[r²SCAN+rVV10] monoclinic Rb3Y2AcSe6 (C2/m): formation energy from the elements = -2.04 eV atom⁻¹
[r2SCAN] hexagonal LaPd4Zn6 (P-6m2): formation energy from the elements = -0.51 eV atom⁻¹
[r2SCAN] AgAuSe4 (P2/c): formation energy from the elements = -0.10 eV atom⁻¹
[r²SCAN+rVV10] CoTeI (Pmmn): formation energy from the elements = -0.14 eV atom⁻¹